First-principles data

With DFT (LDA), we obtain for a sheet of GeS an ionization potential of 4.53 eV.
With DFT-PBEsol, we obtain for a film, in (001) orientation, of strontium vanadium oxide Sr2VO4 (about 13 Å thick) a net magnetic moment of 0.11 μB per atom.
With WC, we obtain for Cl substituting for O in layered LiCoO2 in R-3m (1 in 14) a net spin moment of the cell of 1 μB and a largest spin moment on one atom of 0.291 μB.
Calculations on perovskite barium zirconium trisulfide(001) surface (3.5 Å film) with DFT-PBEsol yield a mean distance to the nearest neighbour of 2.564 Å, a distance between the film's outermost nuclei of 2.116 Å and a shortest distance between two atoms of 2.408 Å.
With DFT-HSE06, we obtain for an As-on-S substitution (As_S) (7-fold site) in potassium zinc sulfide K6ZnS4 in P6_3mc, hexagonal (6.25% As) a calculated gap between filled and empty levels of 1.202 eV, a net spin moment of the cell of 1 μB and a largest spin moment on one atom of 0.348 μB.
With DFT-PBEsol, we obtain for the cobalt copper telluride CoCuTe4 in P2_1/c, monoclinic a density of states within about 0.4 eV of the Fermi level of 0.416 states/eV per atom.
With rev-vdW-DF2, we obtain for a 2D sheet of GeSb2Se2Te2 in R3m, rhombohedral (1 layer) a cleavage energy of 0.38 J/m².
Calculations on the aluminum gallium oxide AlGaO3 in R3c, rhombohedral with SevenNet-0 (machine-learned potential) yield a volume of 9.4 Å³ per atom.
With DFT-r2SCAN, we obtain for Zr8SiCN6 in C2/m a density of 6.751 g/cm³, a mean distance to the nearest neighbour of 2.308 Å, a lattice constant a of 11.20 Å, a lattice constant b of 6.570 Å, a lattice constant c of 7.966 Å and a β of the conventional cell of 134.2 °.
With PET-OMat-S (machine-learned potential), we obtain for a (010)-oriented surface of titanium niobium germanide TiNbGe2 in Cmmm, orthorhombic (4.7 Å film) a surface energy of 0.81 J/m².
With DFT-PBEsol, we obtain for the (100) surface of FeMoSi2 in P21 (14.0 Å film) a net magnetic moment of 0.20 μB per atom.
With DFT-PBE, we obtain for a (11-20)-oriented surface of vanadium manganese cobalt antimonide V2MnCoSb2 in R3m, rhombohedral (8.3 Å film) (remark: doubtful) an electron affinity of 4.24 eV.